Within PBEsol on r2SCAN+rVV10 geometries, a free-standing (010) slab of polar orthorhombic (Pca21) HfO$_2$ with 6 cation layers (c as the polar axis, uptake of 2 HF per surface in a 26 Å² cell) (remark: not checked against measurements; the bare film is only metastable) is found to have an adsorption energy per HF relative to the bare film (negative if favorable) of -2.288 eV.
Within HSE06 on r2SCAN+rVV10 geometries, a freestanding Hf$_{0.5}$Zr$_{0.5}$O$_2$ membrane with (001) faces and 6 cation layers, derived from the tetragonal P42/nmc polymorph (3.6 x 3.6 x 5.2 Å reference cell for hkl, interleaved Hf and Zr planes, top and bottom surfaces each with 2 H$_2$O adsorbed per 26 Å² cell) (remark: the same calculation in r2SCAN+rVV10 missed its lab check; the bare film is only metastable; it may have no barrier to the lower form; only metastable) is found to have an adsorption energy per H$_2$O relative to the bare film (negative if favorable) of -1.090 eV.